DFT results

According to r2SCAN+rVV10, a neutral missing Ta atom (v_Ta) in TaBi2NaO6 [R3] (relative to the pure elements, supercell of 40 atoms) (remark: doubtful: it includes the strain energy of another functional's geometry) has a formation enthalpy of 14.11 eV.
At the HSE06 level, the RbClF (001) surface [I4/mmm] (d_slab = 9.2 Å) shows a theoretical band gap of 4.91 eV.